1. Pd6NiAl2, (001) film, thickness ≈ 12 Å, indexed as {110} in the underlying tetragonal cell, In substituted for the outermost Al: HSE06 work function 4.51 eV
2. GaAl5N3P3 (P3m1), Sn at the P position (next to 4 Al), 1/12 substitution: r2SCAN (remark: doubtful) net spin moment of the cell 0.226 μB, largest spin moment on one atom 0.008 μB
3. GaAl6N3P4 (R3m), neutral Al vacancy defect (site 1 of 6), 42-atom cell, μ_i = μ_i(pure element): r2SCAN formation energy 4.46 eV
4. Fe4Al3Ge (P4/mmm), Ga substituting for Al (site 2 of 2), 1 in 12: PBEsol substitution energy 0.48 eV
5. La4Fe4Si5Ge3 (Cm): SevenNet-0 (machine-learned potential) volume 18.5 Å³ per atom
6. SrAgCu2 (R3m): r2SCAN density of states within about 0.2 eV of the Fermi level 0.351 states/eV per atom, mean Fermi velocity 7.130 10⁵ m/s
7. BaNiGe2 (R-3m): PBEsol volume 21.4 Å³ per atom
8. ScIrO4 (P21/c), Co at the Ir position, 1/8 substitution: PBEsol (remark: doubtful: the cells may be in different spin or electronic states, so their differences needn't come from the stated change) substitution energy -0.06 eV
9. LaSc5Al4 (P4/mmm), (1 0 1) slab, 13.2 Å thick: HISS work function 3.58 eV
10. ZrHgS2 (R-3m), (11-20) surface, 3.6 Å film: SG4 ionization potential 5.72 eV
11. Mg2BrI3 (Pm), sheet, 2 ML: HSE06+D3 mean distance to the nearest neighbour 2.806 Å, height between the outermost atoms 10.43 Å, mean spacing of the layers 7.026 Å
12. Cu6ZnGa (P-6m2), Li at the Ga position, 1/6 substitution: PBEsol density of states within about 0.4 eV of the Fermi level 0.296 states/eV per atom